DFT results

At the GGA-PBE level, cubic Ba$_2$ZrSnO$_6$ (Fm-3m) (uniaxial strain ε = -0.75% along [111]) shows a strain energy per atom of 0.608 meV/atom and a tension-positive uniaxial stress of -1.632 GPa. At the WC level, rhombohedral CuIn (R-3m) shows an average DOS within approximately ±0.2 eV of the Fermi level of 0.365 states/eV per atom and a Fermi velocity averaged over the Fermi surface of 11.88 10⁵ m/s. According to GGA-PBE, monoclinic Ta$_3$S$_4$ (C2/m) (uniaxial strain ε = +2% along [100]) has a first-shell Ta bond distance (max.) of 2.838 Å and a ⟨ε$_⊥$⟩ of -0.555 %. At the LDA level, tetragonal ordered Cd$_{0.5}$Zn$_{2.5}$As$_2$ (P-42m) (at the lattice parameters of CdZn$_5$P$_4$) shows a theoretical energy gap of 0.00 eV. According to PBE+D3(BJ), trigonal WReS$_3$Se (P3m1) has a cell volume per atom of 17.9 Å³/atom. At the HSE06@PBE level, monoclinic ordered Cd$_{0.75}$Zn$_{0.25}$S$_{0.5}$Se$_{0.5}$ (Pm) (uniaxial strain ε = -1.5% along [010]) shows a theoretical direct gap E$_g$,dir of 1.388 eV. At the GGA-PBEsol level, rhombohedral InGaCuO$_4$ (R3m) shows a ρ of 6.424 g cm⁻³, a nearest-neighbor distance averaged over all atoms of 1.971 Å, a lattice parameter a of 3.375 Å, a c of 24.54 Å and an avg. NN distance at the Cu site (4 neighbors) of 1.970 Å. As measured, unstrained Ta5N6 (hexagonal, P63/mcm) has a = 5.16, c = 10.27 Å (X-ray and neutron diffraction). According to GGA-PBEsol, Ta5N6 (P63/mcm) (+1.5% biaxial strain in the (10-10) plane) has a c of 10.51 Å, a ρ of 13.42 g cm⁻³, a nearest-neighbor distance averaged over all atoms of 2.145 Å, a shortest N–neighbor distance in the first coordination shell of 2.130 Å, a first-shell N bond distance (max.) of 2.202 Å and a (10-10) out-of-plane strain of -0.951 %. At the GGA-PBEsol level, tetragonal Ti$_2$RuCu (P4mm) shows a softest optical mode frequency at q = 0 (negative if unstable) of 152.8 cm-1. According to r²SCAN, monoclinic Li$_2$N$_2$S$_3$O$_3$ (C2) (uniaxial strain ε = +1% along [100]) (remark: doubtful) has a direction-averaged hole mass m$_h$ (harmonic mean) of 2.001 mₑ. According to PET-MAD-S 1.6+D3(BJ) (machine-learned potential), trigonal ordered GaTe$_{0.25}$Se$_{0.25}$S$_{0.5}$ (P3m1) has a softest optical mode frequency at q = 0 (negative if unstable) of 20.12 cm-1. Experimentally, unstrained TiO2 (anatase, I41/amd) has a band gap of 3.2 eV (bulk). At the PBE0 level, anatase titanium(IV) oxide (applied [100]–[001] shear of +1.5%) shows a theoretical energy gap of 4.38 eV. According to LDA, a sheet of HgSnS2 has a theoretical direct gap E$_g$,dir of 0.432 eV. At the LDA level, monoclinic HfTi$_2$VO$_8$ (P2) shows a formation energy per atom of -3.27 eV/atom. According to LDA, tetragonal Sn$_5$MgO$_6$ (P4mm) has a formation energy per atom of -1.53 eV/atom. According to SevenNet-0 (machine-learned potential), NiAs-type chromium(II) telluride (P6$_3$/mmc) (-3% (0001) biaxial strain) has a strain energy per atom of 9.025 meV/atom and an average in-plane stress (σ$_{xx}$ + σ$_{yy}$)/2 (tensile > 0) of -1.880 GPa. According to GGA-PBEsol, trigonal InAlNAs (P3m1) (at the lattice parameters of InGaNAs) has an average DOS within approximately ±0.2 eV of the Fermi level of 0.109 states/eV per atom. At the LDA (VWN) level, orthorhombic Mo$_2$Re (Fmmm) shows an average DOS within approximately ±0.2 eV of the Fermi level of 0.886 states/eV per atom and a Fermi velocity averaged over the Fermi surface of 6.562 10⁵ m/s. According to GGA-PBE, rhombohedral In$_2$CTe (R-3m) has a lattice parameter a of 3.692 Å, a c of 21.28 Å, a ρ of 7.321 g cm⁻³, a nearest-neighbor distance averaged over all atoms of 2.629 Å, a shortest In–neighbor distance in the first coordination shell of 2.450 Å and a first-shell In bond distance (max.) of 2.450 Å. According to PBE+D3(BJ), monoclinic ordered SnSe$_{1.25}$S$_{0.75}$ (Cm) (uniaxial strain ε = +4.5% along [001]) (remark: without LO-TO splitting) has a highest-frequency Γ mode without LO–TO splitting of 299 cm-1. According to GGA-PBEsol, rhombohedral YAlO$_3$ (yttrium monoaluminate) (R32) (uniaxial strain ε = +2.4% along [1-100]) has a softest optical mode frequency at q = 0 (negative if unstable) of 119.6 cm-1. At the GGA-PBE level, cubic Cr$_{12}$Fe$_{11}$C$_6$ (Fm-3m) shows a formation energy per atom of 0.01 eV/atom. According to LDA, rhombohedral ordered Sn$_{0.3}$Si$_{0.7}$ (R3m) (-0.75% (0001) biaxial strain) has a cell volume per atom of 23.0 Å³/atom. Experiment gives ZrSe2 (P-3m1) a density of 5.47 g/cm³. According to r2SCAN+D3(BJ), tetragonal ZrSe$_2$ (zirconium(IV) selenide) (P4$_2$/nmc) has a ρ of 5.809 g cm⁻³, a nearest-neighbor distance averaged over all atoms of 2.673 Å, a lattice parameter a of 4.616 Å, a c of 6.687 Å and a closest interatomic contact involving zirconium of 2.673 Å. At the LDA level, cubic KMoIn$_2$F$_6$ (Fm-3m) shows a max. atomic spin moment m$_s$ of 2.381 μB. According to TPSS, orthorhombic La$_2$CoO$_4$ (Cmce) (Cmc2₁ starting structure) (remark: doubtful) has an average DOS within approximately ±0.4 eV of the Fermi level of 0.206 states/eV per atom and a spin polarization near the Fermi level of -45.69 %. At the GGA-PBEsol level, CsP4F13 (I-4) shows a formation energy per atom of -2.42 eV/atom. According to PBEsol+D3(BJ)+U, tetragonal ordered Zn$_{0.5}$Cd$_{0.5}$Te (P-4m2) (remark: without LO-TO splitting) has a highest-frequency Γ mode without LO–TO splitting of 185 cm-1. At the rigid-ion Morse (force field) level, alpha-dilithium oxide (+0.8% (111) biaxial strain) shows a strain energy per atom of 0.755 meV/atom and an average in-plane stress (σ$_{xx}$ + σ$_{yy}$)/2 (tensile > 0) of 1.816 GPa. According to HSE06, an ultrathin sheet of Hf$_3$S$_5$Se (ε$_{biax}$ = +0.75% in plane) has a VBM depth below vacuum of 6.77 eV. According to GGA-PBE, CsRbMnCl4 (I4mm) (spins alternating (001) planes) has a max. atomic spin moment m$_s$ of 4.469 μB and an energy relative to the FM-initialized state of -0.31 meV per Mn atom. According to PET-OMat-S (machine-learned potential), WTa6 (Fmmm) has a K$_0$ of 197 GPa.